Calculated properties

(10-10) AlMnLa3S7 surface in P63, no. 173, terminated by half a plane of Mn over S
functional: r²SCAN
empty surface states below conduction bottom: 0.11 eV
tensile surface stress averaged over directions: 0.1 N/m

BeGeAsP in No. 24, (011) facet, outermost layer half a plane of As, subsurface Ge, from the bulk band edges
functional: r²SCAN
ionization potential: 4.96 eV

SrTaF7 in P21/m, (001) surface, ending in half a plane of F over half a plane of F and TaF2
functional: r²SCAN
surface energy: 0.45 J/m²

Ag$_4$CdGe$_2$S$_7$ in No. 9
functional: r²SCAN
computed band gap: 1.15 eV

Ag3BiTe4 in C2/m, (100) surface, ending in Te over 2 Ag and, on the other side, ending in AgBiTe2 over Te
functional: r2SCAN+rVV10
mean surface energy: 0.47 J/m²
mean tensile surface stress averaged over directions: 1.0 N/m

full-Heusler Co$_2$TiSn, V$_{\mathrm{Ti}}^{0}$, Ti-rich
functional: r²SCAN
remark: ends as Co on Ti's site beside a vacancy of Co
unrelaxed formation energy: 3.95 eV
change of net moment: -1.6 μB

α-Al2O3 in R-3c, Ga on Al's site next to a vacancy of Al
functional: HSE
remark: Ga_Al–v_Al can rearrange into a lower defect; another spin is within 0.1 eV
net spin moment (charge 0): 1 μB

Pb$_{0.633}$Rh$_{0.367}$Se in No. 225, random alloy
functional: r2SCAN+rVV10
remark: The cell didn't keep the structure that is given, since its atoms moved up to 1.2 Å from their sites and it was strained by 4%, so its values are those of a distorted form
mixing energy: 55.4 meV/atom
interaction parameter: 0.477 eV per shared site
density: 8.49 g/cm³
volume above Vegard's law: 1.4 %

hcp Ag, migration of the silver interstitial, path: the easiest
functional: r2SCAN on a learned potential's paths
migration barrier: 0.05 eV

2H-MoS2 in P63/mmc, Cl on S's site next to P on S's site
functional: HSE
binding energy (positive if they attract) (Cl_S(+1) + P_S(-1) → Cl_S–P_S(0)): 0.50 eV
binding energy (positive if they attract) (Cl_S(0) + P_S(-1) → Cl_S–P_S(-1)): 0.01 eV

Nb3VSe6 in P6322, (10-10) surface, ending in half a plane of Nb2Se4 over Nb2VSe4
functional: r²SCAN
moment within spheres of topmost atoms (V): 2.15 μB

Te$_4$O$_9$ in No. 148, N$_{\mathrm{O}}$, site 18f at 0.03 0.77 0.55
functional: r2SCAN+rVV10 with HSE06 band edges
remark: further charges may be stable
zero phonon line (electron capture at charge 0): 2.12 eV
relaxation energy (electron capture at charge 0): 1.05 eV
mean phonon energy (electron capture at charge 0): 47 meV
lower bound on the Huang Rhys factor (electron capture at charge 0): 22.4
classical barrier to nonradiative capture (electron capture at charge 0): 0.27 eV
emission peak if radiative (electron capture at charge 0): 1.06 eV

Cd$_2$Ge$_2$As$_3$P in No. 5, (11$\bar{1}$) facet, outermost layer As, subsurface Ge, from the bulk band edges
functional: HSE
ionization potential: 5.24 eV

CdBeS2 in Pmc21, S migration by the interstitial mechanism, path: the easiest that leads in all three directions
functional: r2SCAN on a learned potential's paths
migration barrier in all three directions: 1.66 eV

TiNb$_3$O$_6$ in No. 148, (21$\bar{3}$4) facet, outermost layer TiO$_2$ (out of TiNb$_3$O$_6$), subsurface NbO$_2$ (out of TiNb$_3$O$_6$), TiNb$_2$O$_4$ (out of TiNb$_3$O$_6$), Nb$_3$O$_4$ (out of TiNb$_3$O$_6$) and TiNb$_3$O$_6$
functional: r2SCAN+U
outer atoms move out from slab middle (O): 0.00 Å
outer atoms move out from slab middle (Ti): -0.31 Å

Cd3ZnTe4 in P-43m, V on Zn's site
functional: r2SCAN+rVV10 with HSE06 band edges
zero phonon line (electron capture at charge +1): 0.87 eV
relaxation energy (electron capture at charge +1): 0.25 eV
mean phonon energy (electron capture at charge +1): 15 meV
lower bound on the Huang Rhys factor (electron capture at charge +1): 16.2
classical barrier to nonradiative capture (electron capture at charge +1): 0.39 eV
emission peak if radiative (electron capture at charge +1): 0.62 eV

scheelite SrWO$_4$ in No. 88, V$_{\mathrm{O}}$
functional: r2SCAN with HSE06 band edges
remark: further charges may be stable
transition level above valence band (+2/+1): 2.42 eV
transition level below conduction band (+2/+1): 3.63 eV
transition level above valence band (+1/0): 3.45 eV
transition level below conduction band (+1/0): 2.59 eV

BaSrZnAs$_2$ in No. 36
functional: r2SCAN+rVV10
energy of formation: -1.17 eV per atom

SrPTe3 in P21/c, S on P's site
functional: r2SCAN+rVV10 with HSE06 band edges
transition level above valence band (+1/-1): 1.13 eV
transition level below conduction band (+1/-1): 0.72 eV
transition level above valence band (-1/-2): 1.59 eV
transition level below conduction band (-1/-2): 0.26 eV
transition level above valence band (-2/-3): 1.78 eV
transition level below conduction band (-2/-3): 0.07 eV

rock-salt LaP
functional: r2SCAN+rVV10
energy of formation: -1.82 eV per atom
lab value: formation enthalpy = -72.2 kcal/mol, or -1.57 eV/atom (NaCl type)

Ba2DySbO6 in Fm-3m, N on O's site
functional: DD-RSH-CAM
remark: 4f levels left out
transition level above valence band (+1/0): 2.38 eV
transition level below conduction band (+1/0): 4.69 eV
transition level above valence band (0/-1): 3.32 eV
transition level below conduction band (0/-1): 3.75 eV

Sr$_2$TiO(PO$_4$)$_2$ in No. 9, Al$_{\mathrm{Ti}}$
functional: r2SCAN with HSE06 band edges
remark: further charges may be stable
emission width at 300 K (electron capture at charge 0): 0.84 eV

C$_{24}$H$_{32}$CuN$_4$O$_6$ in No. 2, (011) facet, outermost layer 2 H (out of C$_2$H$_3$), subsurface O, H (out of 3 H), 2 H (out of 3 H), 2 H, C, N, C$_2$H (out of C$_2$H$_3$) and 2 C, from the bulk band edges
functional: HSE
ionization potential: 5.58 eV

BaAgP in P63/mmc, (10-11) surface, ending in half a plane of Ba over Ag
functional: r2SCAN+rVV10
surface energy: 0.88 J/m²

delafossite AgScO$_2$, Sc$_{\mathrm{i}}$, in equilibrium with the phases into which the crystal would decompose
functional: r2SCAN with HSE06 band edges
formation energy with Fermi level in mid gap: 7.53 eV

BaFe$_{0.5}$Ir$_{1.5}$P$_2$ in No. 139, random alloy
functional: r²SCAN
mean nearest neighbour distances (Fe–P): 2.24 Å
mean nearest neighbour distances (Ir–P): 2.34 Å

MgZn7O8 in P3m1, (11-20) surface, ending in half a plane of Zn4O4 over MgZn3O4
functional: r²SCAN
outer atoms move out from slab middle (O): 0.01 Å
outer atoms move out from slab middle (Zn): -0.22 Å

BaCuAgSb2 in P4/nmm, (100) surface, ending in BaCuAgSb2 over BaCuAgSb2
functional: r2SCAN+rVV10
outer atoms move out from slab middle (Ba): -0.03 Å
outer atoms move out from slab middle (Cu): -0.16 Å
outer atoms move out from slab middle (Ag): -0.30 Å
outer atoms move out from slab middle (Sb): 0.14 Å

Ag$_3$Cu$_3$P$_2$S$_8$ in No. 1, Cl$_{\mathrm{S}}$, site 1a at 0.4 0.5 0.78, in the growth that favours it most
functional: r2SCAN with HSE06 band edges
formation energy with Fermi level at valence band top (charge +1): 0.23 eV
formation energy with Fermi level at valence band top (charge 0): 1.25 eV
formation energy with Fermi level at valence band top (charge -1): 2.42 eV

TlCuThSe3 in Cmcm, Cu vacancy, in the growth that favours it most
functional: r2SCAN+rVV10 with HSE06 band edges
formation energy with Fermi level in mid gap: 0.00 eV

ferroelectric orthorhombic HfO$_2$, (N$_{\mathrm{O}}$–Si$_{\mathrm{Hf}}$) defect complex
functional: PBE0
remark: N_O–Si_Hf(+4) has rearranged away from the named sites
binding energy (positive if they attract) (N_O(+3) + Si_Hf(+1) → N_O–Si_Hf(+4)): 2.89 eV

Sr$_4$Pd$_5$P$_5$ in No. 63, (001) facet, outermost layer Sr$_4$Pd, subsurface Pd$_4$P$_5$
functional: r²SCAN
work function: 3.22 eV